When the YHf4Co5(101) surface (P4/mmm) (9.2 Å thin film) is calculated with HSE12s, the DOS within ~0.2 eV of EF is 0.433 states/eV per atom, the spin polarisation of the electronic states near the Fermi level is 11.44 % and the maximum site-projected spin moment is 1.861 Bohr magnetons.
We ran HSE06 hybrid DFT on a Pd atom occupying a W lattice site in BaWO4 (C2/c) (1/4 substitution) and found that its substitution energy is 12.58 eV.
We ran r2SCAN meta-GGA on the Al3PAs2(010) surface (Cmc21) (10.3 Å thin film) and found that its surface energy σ is 0.82 J/m^2.
We ran r2SCAN meta-GGA on a neutral O interstitial defect in Hf3Pd4 (R-3) (supercell size: 28 atoms) and found that its DOS within ~0.4 eV of EF is 0.558 states/eV per atom.
We ran DFT-LDA on chalcopyrite AgGaSe2 and found that its calculated gap between the highest occupied and lowest unoccupied levels is 0.160 eV.
We ran r2SCAN meta-GGA on a neutral Ge vacancy defect (site 1 of 5) in SnGe11 (C222) (supercell size: 24 atoms) and found that its DOS within ~0.4 eV of EF is 0.185 states/eV per atom.
When a neutral Al vacancy defect (site 1 of 6) in Al3PAsSb (P1) (supercell size: 48 atoms) is calculated with DFT-LDA, the calculated largest eigenvalue gap in the neighborhood of the Fermi level is 0.773 eV and the calculated gap between the highest occupied and lowest unoccupied levels is 0.000 eV.
We ran DFT (PBEsol) on a film with its surfaces parallel to the (100) planes of BaAgSb (thickness t ≈ 7 Å (ordered-cell indices), Cu substitution at the outermost Ag sites) and found that its net magnetic moment μ is 0.02 Bohr magnetons per atom.
We ran vdW-DF2 on the NbCo2Ni(0001) surface (R-3m) (12.3 Å thin film) and found that its WF is 5.18 eV.
We ran r2SCAN meta-GGA on the BaNi3(11-20) surface (R-3m) (8.1 Å thin film) and found that its mean nearest-neighbor separation is 2.458 Å, its separation of the film's two opposite outermost atomic planes is 6.879 Å and its minimum atomic pair distance r_min is 2.302 Å.
When the RbY2TlS4(11-20) surface (P-6m2) (6.0 Å thin film) is calculated with HISS, the conduction band minimum below the vacuum level is 1.70 eV.
When Cs2TaBr3ClI2 (Fmm2) is calculated with DFT (PBEsol), the polycrystalline transverse sound velocity is 1.122 km/s and the θD from elastic constants is 112.7 K.
We ran r2SCAN+D3(BJ) on a Ta atom occupying an In lattice site (6-fold site) in In3Se4 (R-3m) (x_Ta = 8.33%) and found that its lattice parameter a is 4.019 Å, its length of lattice vector c is 38.71 Å, its average distance from the dopant site to its 6 nearest neighbors is 2.614 Å and its relative change in volume per atom is 2.342 %.
When a film with its surfaces parallel to the (010) planes of KLi2Sb (thickness t ≈ 14 Å (ordered-cell indices), Ag substitution at the outermost Li sites) is calculated with HSE06 hybrid DFT, the ionization potential is 3.84 eV.
We ran PET-MAD-S 1.6 (machine-learned potential) on Ti6RhCu (I4/mmm) (remark: without LO-TO splitting) and found that its highest phonon wavenumber at q = 0 (without LO–TO splitting) is 268 cm^-1.
When the NaO2Br(010) surface (P21/c) (11.3 Å thin film) is calculated with HSE06 hybrid DFT, the surface energy σ is 0.13 J/m^2.
We ran HSE06 hybrid DFT on the Pb2SeTe(010) surface (Pmn21) (12.6 Å thin film) (remark: doubtful: the cell's symmetry or starting geometry may have kept it from a lower structure) and found that its surface energy σ is 0.14 J/m^2.
When the Y2ScN3(010) surface (Immm) (7.1 Å thin film) is calculated with HISS (remark: doubtful: it includes the strain energy of another functional's geometry), the surface energy σ is 1.18 J/m^2.
We ran DFT (PBEsol) on Ti5Sn3 (P63/mcm) and found that its DOS within ~0.4 eV of EF is 0.931 states/eV per atom.
We ran DFT (PBEsol) on Sc4Rh2AuCu (R-3m) and found that its formation enthalpy is -0.74 eV/atom.
When the Ir2Sn3(010) surface (C2/c) (6.0 Å thin film) is calculated with DFT (PBEsol), the WF is 4.51 eV.
When a neutral Y-on-Au antisite (8-fold site) in Y5RhAu4 (P4/mmm) (supercell size: 40 atoms) is calculated with r2SCAN+SOC, the DOS within ~0.4 eV of EF is 0.650 states/eV per atom.
When Cu substituting for Sn in Mg3SnSe4 (I-42m) (1 in 5) is calculated with DFT (PBEsol), the calculated largest eigenvalue gap in the neighborhood of the Fermi level is 1.143 eV and the calculated gap between the highest occupied and lowest unoccupied levels is 0.000 eV.
When Fe7PdB4 (Amm2) (far pair) is calculated with DFT-LDA, the DOS within ~0.4 eV of EF is 0.899 states/eV per atom, the spin polarisation of the electronic states near the Fermi level is -17.06 %, the total spin moment per cell is 24.43 Bohr magnetons and the maximum site-projected spin moment is 1.972 Bohr magnetons.
When the MgTe(010) surface (Pmmn) (7.0 Å thin film) is calculated with r2SCAN meta-GGA, the ionization potential is 5.85 eV.
When the TaNb2Al(110) surface (P4/mmm) (9.5 Å thin film) is calculated with rev-vdW-DF2, the WF is 5.06 eV.
We ran r2SCAN meta-GGA on HfMoGe (Pnma) and found that its mean atomic volume is 17.1 Å³/atom.
We ran PBEsol+SOC on the (110) surface of Co3Zn (P4/mmm) (3.6 Å film) and found that its net magnetic moment μ is 1.25 Bohr magnetons per atom.
When LaFe (R-3m) is calculated with DFT (PBEsol), the lowest zone-center optical phonon frequency (negative if imaginary) is 37.69 cm^-1.
We ran r2SCAN meta-GGA on a P atom occupying a Se lattice site (3-fold site) in a sheet of PtTa2S2Se4 (x_P = 8.33%) and found that its thickness between the outermost atoms is 3.623 Å, its average distance from the dopant site to its 3 nearest neighbors is 2.473 Å and its per-atom area change ΔA/A0 is -0.647 %.
We ran HSE06 hybrid DFT on the Cs2InCrI6(110) surface (Fm-3m) (16.6 Å thin film) (remark: not the ground state) and found that its mean nearest-neighbor separation is 3.055 Å, its separation of the film's two opposite outermost atomic planes is 16.30 Å and its minimum atomic pair distance r_min is 2.693 Å.
When a neutral Ga vacancy (5-fold site) in LaRhGa6 (P4/mmm) (32-atom cell) is calculated with DFT (PBEsol), the DOS within ~0.4 eV of EF is 0.382 states/eV per atom.